formula	space group	case	functional	remark	result
Ca2Ni3P4	P-4m2	neutral Ca vacancy, 36-atom cell	HSE06	-	density of states within about 0.4 eV of the Fermi energy 0.383 states/eV per atom
Y2Co5Ni5	Pmmm	Pd substituting for Co (next to 3 Co and 5 Ni), 1 in 10	HSE03	doubtful: the cells may be in different spin or electronic states, so their differences needn't come from the stated change	density of states within about 0.4 eV of the Fermi energy 0.381 states/eV per atom; spin polarization near EF -28.45 %; total magnetic moment per cell 20.93 μB; largest on-site spin moment 2.164 μB
La2HfRh4Ge3	P-4m2	-	PBEsol	-	density of states within about 0.4 eV of the Fermi energy 0.584 states/eV per atom
ScTiCu4Al2	Fddd	Hf substituting for Sc, 1 in 4	HSE06	-	density of states within about 0.4 eV of the Fermi energy 0.261 states/eV per atom
diniobium carbide	Pnma	B_{C}, 1 in every 8 substituted	PBEsol	-	density of states within about 0.4 eV of the Fermi energy 0.586 states/eV per atom
ZrPd9Sb2	P4/mmm	-	PBEsol	-	density of states within about 0.4 eV of the Fermi energy 0.457 states/eV per atom
Ba2Pt4Ga3Sb	C222	Zn substituting for Pt (site 1 of 3), 1 in 12	PBEsol	-	density of states within about 0.4 eV of the Fermi energy 0.421 states/eV per atom
ZrRhSn	P-62c	Ag_{Rh} (9-fold site), 1 in every 12 substituted	PBEsol	-	density of states within about 0.4 eV of the Fermi energy 0.450 states/eV per atom
Ti3Nb3C2N4	Pm	-	r2SCAN	-	density of states within about 0.4 eV of the Fermi energy 0.378 states/eV per atom
Ni2SnAs	Pmmn	-	r2SCAN	-	density of states within about 0.4 eV of the Fermi energy 0.499 states/eV per atom
LiVO2	I41/amd	neutral O interstitial, 32-atom cell	BEEF-vdW	-	density of states within about 0.4 eV of the Fermi energy 0.406 states/eV per atom; total magnetic moment per cell 0.007 μB; largest on-site spin moment 1.618 μB
Hf3Zr3AuSb2	P31m	Pb substituting for Sb, 1 in 6	PBEsol	-	density of states within about 0.4 eV of the Fermi energy 0.659 states/eV per atom
InGa4As2Sb3	R3m	P_{Sb} (site 3 of 3), 1 in every 9 substituted	SOGGA11	-	density of states within about 0.4 eV of the Fermi energy 0.039 states/eV per atom
MgPd3P	P-1	-	optPBE-vdW	-	density of states within about 0.4 eV of the Fermi energy 0.419 states/eV per atom
Nb3MoAl2C2	P3m1	Ta_{Nb} (site 1 of 3), 1 in every 12 substituted	HSE06	-	density of states within about 0.4 eV of the Fermi energy 0.295 states/eV per atom
Nb2CN	P-6m2	Si_{C}, 1 in every 8 substituted	r2SCAN	-	density of states within about 0.4 eV of the Fermi energy 0.392 states/eV per atom
LaAu2Ge2	I4/mmm	Zn substituting for Au, 1 in 10	r2SCAN+SOC	-	density of states within about 0.4 eV of the Fermi energy 0.260 states/eV per atom
Nb2VSi2	P4/mbm	neutral Nb vacancy, 30-atom cell	MS-B86bl	-	density of states within about 0.4 eV of the Fermi energy 0.565 states/eV per atom
Ba6GaSb2	P31m	-	optPBE-vdW	-	density of states within about 0.4 eV of the Fermi energy 1.029 states/eV per atom
MgNi2Al	Fm-3m	neutral Ni_{Al}, 32 atoms per supercell	LDA	-	density of states within about 0.4 eV of the Fermi energy 0.593 states/eV per atom
SrCaGaSi	Amm2	Na substituting for Ca, 1 in 7	PBEsol	doubtful: it relaxed to a cell whose proportions differ from the given one's by over 8%	density of states within about 0.4 eV of the Fermi energy 0.432 states/eV per atom
C15 ZrCo2	Fd-3m	W_{Zr}, 1 in every 8 substituted	SCAN	-	density of states within about 0.4 eV of the Fermi energy 1.253 states/eV per atom
Pd5CuGa6	Cmmm	-	HISS	-	density of states within about 0.4 eV of the Fermi energy 0.235 states/eV per atom
nickel trialuminide	Pnma	Pb_{Al} (3-fold site), 1 in every 24 substituted	LDA	-	density of states within about 0.4 eV of the Fermi energy 0.292 states/eV per atom